Y8IrZn2 (space group C2/m) | r²SCAN | Fermi-level density of states 0.54 per eV per atom